rev-vdW-DF2 predicts that surface-bound Ru(c-CCH2CH2CHCHCH2CH2CH) on Ru (0001) (remark: this method missed its lab check) has a formation energy (against Ru(s), CH4(g) and H2(g)) of 7.43 eV. PBEsol ΔSCF on r²SCAN+rVV10 geometries predicts that a surface Cu atom (bonded to 9 Cu, and to Ge of the adsorbate; 0.1 Å below the adsorbate-free surface's top heavy atom) beside reacted GeBr4 (split into Br2Ge (on Cu) and 2 × Br (on Cu)) on bare Cu(111) surface (adsorbed at a surface density of 1.14 × 10¹⁴ per cm²) (remark: its lab check passed, but had no case like this; other products may be lower) has a core-level Cu 2p3/2 binding energy (from the Fermi level, calibrated to one measured line) of 933.12 eV and a core-level Cu 2p3/2 binding-energy shift (relative to the substrate's own line) of 0.31 eV. r²SCAN on HSE06 geometries predicts that a chromium dopant on a hafnium site in monoclinic hafnia in P21/c (charge -1, spin 3/2, about C1 symmetry, nucleus: Cr with 6 O at 1.92 to 2.23 Å, part of the defect and with the most spin) (remark: transition-metal guests' couplings missed their lab check; the orbital term is left out, and may be large; in a test radical the isotropic part was over 25% off the all-electron value) has an isotropic ⁵³Cr hyperfine coupling a of 29.1 MHz and an axial ⁵³Cr hyperfine coupling b (A∥ = a + 2b) of -1.01 MHz. r²SCAN+rVV10 predicts that a bilayer of WSSe (S-W-Se from the bottom) on WSSe (Se-W-S from the bottom) in AbA BcB stacking (sites lettered from the bottom, anions in capitals) (remark: not checked against measurements) has an electron transfer from the lower layer to the upper of 1.98 ×10¹² cm⁻². ωB97M-V/C-PCM//B3LYP-D4 predicts that the ethylenediamine-mediated aqueous-phase reaction of H2O with the silicon cluster model Si(SiH3)2(OH)-SiH3 that breaks the Si–Si bond (3 extra explicit H2O, [etchant] = 1 M, associative pathway) (remark: this method missed its lab check) has a Gibbs energy of the product complex relative to the separated reactants (25 °C) of -78.0 kJ/mol. ωB97M-V//ωB97X-D3(BJ) gives the gas-phase dissociative electron attachment e⁻ + SiCl3(NEt2) → SiCl3 + NEt2⁻ (remark: not checked against measurements) a thermochemical threshold energy at 0 K of 3.56 eV. hybrid DFT (HSE06) predicts that a silver dopant on a zinc site in zinc(II) oxide (charge 0, spin 1/2, about C3v symmetry, nucleus: O with 4 Zn at 1.97 Å, 4.96 Å from the atom with the most spin, mean of 3 alike) has a principal ¹⁷O hyperfine value (smallest in size) of -0.50 MHz, a principal ¹⁷O hyperfine value (middle in size) of -0.51 MHz, a principal ¹⁷O hyperfine value (largest in size) of -5.76 MHz and a core-polarization part of the isotropic ¹⁷O hyperfine coupling of 1.38 MHz. LAK on r²SCAN geometries gives an O atom (bonded to 1 In, 1 Ga and 1 Zn at 1.80 to 2.19 Å) in amorphous In-Ga-Zn oxide (In:Ga:Zn = 5:1:3) (defect-free, quenched sample 1) (remark: such values missed their lab check; a learned potential made the glass) a quadrupole coupling C_Q of ¹⁷O of 4.83 MHz.